Calculated properties

* Al₂N₆W₃ (P6₃22): the RPA on the bulk modulus (on r2SCAN's orbitals) bulk modulus in the random-phase approximation 299 GPa
* BiO₄Pt₂ (I4₁/a): the RPA on the bulk modulus (on r2SCAN's orbitals) bulk modulus in the random-phase approximation 168 GPa
* Au₂Pd (Immm): the RPA on the bulk modulus (on r2SCAN's orbitals) bulk modulus in the random-phase approximation 173 GPa
* InPt₄Y (Cmmm): the RPA on the bulk modulus (on r2SCAN's orbitals) bulk modulus in the random-phase approximation 177 GPa
* NbNiSi (Cmcm): the RPA on the bulk modulus (on r2SCAN's orbitals) bulk modulus in the random-phase approximation 216 GPa
* Ni₃Sc₂Si (P6₃/mmc): the RPA on the bulk modulus (on r2SCAN's orbitals) bulk modulus in the random-phase approximation 147 GPa
* Th4AuAs3 (R-3m): the RPA on the bulk modulus (on r2SCAN's orbitals) bulk modulus in the random-phase approximation 110 GPa
* KSrGeNbO6 (F-43m): the RPA on the bulk modulus (on r2SCAN's orbitals) bulk modulus in the random-phase approximation 196 GPa
* Hf2TeSe (P-6m2): the RPA on the bulk modulus (on r2SCAN's orbitals) bulk modulus in the random-phase approximation 120 GPa
* Ti2VMoB8 (R3m): the RPA on the bulk modulus (on r2SCAN's orbitals) bulk modulus in the random-phase approximation 267 GPa
* C₂PtV₃ (P6₃/mmc): the RPA on the bulk modulus (on r2SCAN's orbitals) bulk modulus in the random-phase approximation 256 GPa
* ZrOsB2 (Pnma): the RPA on the bulk modulus (on r2SCAN's orbitals) bulk modulus in the random-phase approximation 262 GPa
* C₂NbTa (R3̄m): the RPA on the bulk modulus (on r2SCAN's orbitals) bulk modulus in the random-phase approximation 322 GPa